Calculated properties

Crystal; Case; Functional; Remark; Result
amorphous InGaZnO4 (cooled at 3 K/ps); "In atom (bonded to 6 O; 3.70 Å from the defect) at an O vacancy holding two H (charge +2; as one H on metal and a hydroxyl; the missing O was bonded to 2 In and 1 Ga; nearest metals Ga at 1.9 Å, In at 2.0 Å, In at 2.3 Å, Ga at 3.3 Å and Zn at 3.6 Å)"; LAK on r2SCAN geometries; "such values missed their lab check, which had only other elements; a learned potential made the glass; the sign means little, as η is near 1"; QCC C_Q for In-115 237 MHz
amorphous In2O3; "In atom (bonded to 6 O; 3.56 Å from the defect) at interstitial H (charge -1; as H on metal; nearest metals In at 1.8 Å, In at 2.0 Å, In at 3.1 Å, In at 3.4 Å and In at 3.4 Å)"; LAK on r2SCAN geometries; "such values missed their lab check, which had only other elements; a learned potential made the glass; usually not the lowest form at this charge; includes a lasting rearrangement of the glass; the sign means little, as η is near 1"; QCC C_Q for In-115 134 MHz
amorphous phase of In-Ga-Zn-O with 3:1:2 cation stoichiometry; In atom (bonded to 6 O at 2.08 to 2.29 Å), defect-free quenched configuration #4; HSE06 on r2SCAN geometries; "such values missed their lab check, which had only other elements; a learned potential made the glass"; QCC C_Q for In-115 199 MHz
amorphous phase of In-Ga-Zn-O with 1:1:2 cation stoichiometry; "In atom (bonded to 5 O; 3.81 Å from the defect) at an O vacancy (charge 0; the missing O was bonded to 1 In, 1 Ga and 1 Zn; nearest metals Ga at 1.4 Å, In at 1.8 Å, Zn at 2.4 Å, Zn at 3.2 Å and Zn at 3.3 Å)"; HSE06 on r2SCAN geometries; "such values missed their lab check, which had only other elements; a learned potential made the glass"; QCC C_Q for In-115 222 MHz
amorphous phase of In-Ga-Zn-O with 10:1:1 cation stoichiometry; In atom (bonded to 5 O at 2.10 to 2.26 Å), defect-free quenched configuration #3; HSE06 on r2SCAN geometries; "such values missed their lab check, which had only other elements; a learned potential made the glass"; QCC C_Q for In-115 -100 MHz
amorphous ternary oxide containing indium and zinc in a mole ratio of 2 to 1; "In atom (bonded to 6 O; 3.84 Å from the defect) at interstitial H (charge +1; as a hydroxyl; nearest metals Zn at 2.3 Å, In at 2.6 Å, In at 2.6 Å, Zn at 2.6 Å and In at 2.9 Å)"; HSE06 on r2SCAN geometries; "such values missed their lab check, which had only other elements; a learned potential made the glass"; QCC C_Q for In-115 133 MHz
amorphous In-Zn oxide (In:Zn = 1:1); "In atom (bonded to 5 O and 1 H; to 6 O without the defect; 2.01 Å from the defect) at an O vacancy holding two H (charge +2; as one H on metal and a hydroxyl; the missing O was bonded to 4 In; nearest metals In at 2.0 Å, In at 2.1 Å, In at 2.4 Å, In at 2.6 Å and In at 3.5 Å)"; HSE06 on r2SCAN geometries; "such values missed their lab check, which had only other elements; a learned potential made the glass; the sign means little, as η is near 1"; QCC C_Q for In-115 104 MHz
amorphous In-Ga-Zn oxide (In:Ga:Zn = 5:1:6); "In atom (bonded to 5 O; 3.97 Å from the defect) at an O vacancy holding one H (charge -1; as H on metal; the missing O was bonded to 1 In, 1 Ga and 2 Zn; nearest metals Zn at 1.9 Å, Ga at 1.9 Å, In at 2.2 Å, Zn at 2.3 Å and Zn at 3.4 Å)"; LAK on r2SCAN geometries; "such values missed their lab check, which had only other elements; a learned potential made the glass; it may ionize in a larger cell; metals trap two of the electrons, and in HSE06 such forms are almost never as stable as charge +1; the sign means little, as η is near 1"; QCC C_Q for In-115 -141 MHz
amorphous ternary oxide containing indium and zinc in a mole ratio of 1 to 2; In atom (bonded to 5 O at 2.01 to 2.27 Å), defect-free quenched configuration #2; r2SCAN with semicore states; "such values missed their lab check, which had only other elements; a learned potential made the glass"; QCC C_Q for In-115 -225 MHz
amorphous ternary oxide containing indium and gallium in a mole ratio of 3 to 1; "In atom (bonded to 6 O; 3.84 Å from the defect) at an O vacancy (charge 0; the missing O was bonded to 1 In and 2 Ga; nearest metals Ga at 1.6 Å, Ga at 1.9 Å, In at 2.0 Å, Ga at 3.2 Å and In at 3.2 Å)"; r²SCAN; "such values missed their lab check, which had only other elements; a learned potential made the glass"; "QCC C_Q for In-115 -187 MHz; EFG asymmetry parameter η 0.78"
amorphous phase of In-Ga-Zn-O with 4:2:3 cation stoichiometry; "In atom (bonded to 5 O; to 6 O without the defect; 2.58 Å from the defect) at interstitial H (charge -1; as a hydroxyl; nearest metals Zn at 2.4 Å, In at 2.6 Å, In at 2.6 Å, In at 3.0 Å and In at 3.0 Å)"; LAK on r2SCAN geometries; "such values missed their lab check, which had only other elements; a learned potential made the glass; it may ionize in a larger cell; metals trap two of the electrons, and in HSE06 such forms are almost never as stable as charge +1; includes a lasting rearrangement of the glass"; QCC C_Q for In-115 175 MHz
amorphous phase of In-Ga-Zn-O with 3:1:1 cation stoichiometry; In atom (bonded to 5 O at 2.09 to 2.36 Å), defect-free quenched configuration #4; r2SCAN with semicore states; "such values missed their lab check, which had only other elements; a learned potential made the glass"; QCC C_Q for In-115 143 MHz
amorphous phase of In-Ga-Zn-O with 5:1:3 cation stoichiometry; "In atom (neighbours O at 2.12, 2.15, 2.16, 2.21 and 2.31 Å; H at 1.88 Å; nearest metal In at 3.02 Å; 1.88 Å from the defect) at an O vacancy holding two H (charge 0; as two H on metals; the missing O was bonded to 3 In and 1 Zn; nearest metals In at 1.9 Å, In at 2.5 Å, In at 2.5 Å, Zn at 2.6 Å and In at 3.6 Å)"; HSE06 on r2SCAN geometries; "such values missed their lab check, which had only other elements; a learned potential made the glass"; "QCC C_Q for In-115 188 MHz; EFG asymmetry parameter η 0.34"
amorphous phase of In-Ga-Zn-O with 2:2:1 cation stoichiometry; In atom (bonded to 5 O at 2.10 to 2.26 Å), defect-free quenched configuration #8; LAK on r2SCAN geometries; "such values missed their lab check, which had only other elements; a learned potential made the glass"; QCC C_Q for In-115 193 MHz
amorphous ternary oxide containing indium and gallium in a mole ratio of 1 to 1; "In atom (bonded to 6 O; 3.28 Å from the defect) at interstitial H (charge -1; as H on metal; nearest metals Ga at 1.7 Å, In at 2.0 Å, Ga at 2.7 Å, In at 3.3 Å and In at 3.3 Å)"; LAK on r2SCAN geometries; "such values missed their lab check, which had only other elements; a learned potential made the glass; usually not the lowest form at this charge; the sign means little, as η is near 1"; QCC C_Q for In-115 188 MHz
amorphous phase of In-Ga-Zn-O with 2:1:2 cation stoichiometry; "In atom (with a share of the trapped electrons; neighbours O at 2.04, 2.18 and 2.19 Å; nearest metal Zn at 2.56 Å; 1.87 Å from the defect) at an O vacancy (charge 0; the missing O was bonded to 2 In and 2 Zn; nearest metals Zn at 1.8 Å, In at 1.9 Å, Zn at 2.2 Å, In at 2.5 Å and In at 2.9 Å)"; LAK on r2SCAN geometries; "such values missed their lab check, which had only other elements; a learned potential made the glass; it may ionize in a larger cell"; "QCC C_Q for In-115 -308 MHz; EFG asymmetry parameter η 0.55"
amorphous phase of In-Ga-Zn-O with 2:1:1 cation stoichiometry; In atom (bonded to 5 O at 2.08 to 2.18 Å), defect-free quenched configuration #3; r2SCAN with semicore states; "such values missed their lab check, which had only other elements; a learned potential made the glass"; QCC C_Q for In-115 -170 MHz
amorphous phase of In-Ga-Zn-O with 4:1:1 cation stoichiometry; "In atom (bonded to 6 O; 3.98 Å from the defect) at an O vacancy (charge +2; the missing O was bonded to 3 In and 1 Zn; nearest metals In at 2.3 Å, In at 2.4 Å, In at 2.4 Å, Zn at 2.7 Å and Ga at 3.6 Å)"; r²SCAN; "such values missed their lab check, which had only other elements; a learned potential made the glass; includes a lasting rearrangement of the glass"; "QCC C_Q for In-115 -214 MHz; EFG asymmetry parameter η 0.40"
amorphous phase of In-Ga-Zn-O with 1:3:2 cation stoichiometry; "In atom (bonded to 5 O; 3.02 Å from the defect) at an O vacancy holding one H (charge -1; as H on metal; the missing O was bonded to 2 In, 1 Ga and 1 Zn; nearest metals Ga at 1.8 Å, In at 1.9 Å, Zn at 2.6 Å, In at 3.0 Å and Ga at 3.6 Å)"; r²SCAN; "such values missed their lab check, which had only other elements; a learned potential made the glass; it may ionize in a larger cell; metals trap two of the electrons, and in HSE06 such forms are almost never as stable as charge +1"; "QCC C_Q for In-115 -388 MHz; EFG asymmetry parameter η 0.64"
amorphous In-Zn oxide (In:Zn = 1:5); In atom (bonded to 5 O at 2.04 to 2.20 Å), defect-free, quenched sample 2; r²SCAN; "such values missed their lab check, which had only other elements; a learned potential made the glass"; "QCC C_Q for In-115 -104 MHz; EFG asymmetry parameter η 0.54"
amorphous In-Ga oxide (In:Ga = 1:5); In atom (bonded to 6 O at 2.10 to 2.32 Å), defect-free, quenched sample 2; HSE06 on r2SCAN geometries; "such values missed their lab check, which had only other elements; a learned potential made the glass"; QCC C_Q for In-115 227 MHz
amorphous ternary oxide containing indium and zinc in a mole ratio of 1 to 3; "In atom (bonded to 5 O; 3.87 Å from the defect) at an O vacancy holding one H (charge -1; as H on metal; the missing O was bonded to 2 In and 2 Zn; nearest metals Zn at 1.8 Å, In at 2.0 Å, In at 2.3 Å, Zn at 2.4 Å and Zn at 3.3 Å)"; LAK on r2SCAN geometries; "such values missed their lab check, which had only other elements; a learned potential made the glass; it may ionize in a larger cell; metals trap two of the electrons, and in HSE06 such forms are almost never as stable as charge +1"; QCC C_Q for In-115 83 MHz
amorphous phase of In-Ga-Zn-O with 1:1:4 cation stoichiometry; "In atom (bonded to 4 O; 3.40 Å from the defect) at an O vacancy holding one H (charge +1; as H on metal; the missing O was bonded to 4 Zn; nearest metals Zn at 1.9 Å, Zn at 2.1 Å, Zn at 2.4 Å, Zn at 2.8 Å and Zn at 2.9 Å)"; r²SCAN; "such values missed their lab check, which had only other elements; a learned potential made the glass"; "QCC C_Q for In-115 -141 MHz; EFG asymmetry parameter η 0.64"
amorphous ternary oxide containing indium and gallium in a mole ratio of 2 to 1; "In atom (bonded to 5 O; to 6 O without the defect; 2.62 Å from the defect) at an O vacancy holding two H (charge +2; as one H on metal and a hydroxyl; the missing O was bonded to 3 In and 1 Ga; nearest metals In at 2.1 Å, Ga at 2.1 Å, In at 2.4 Å, In at 2.6 Å and In at 3.3 Å)"; LAK on r2SCAN geometries; "such values missed their lab check, which had only other elements; a learned potential made the glass"; QCC C_Q for In-115 -216 MHz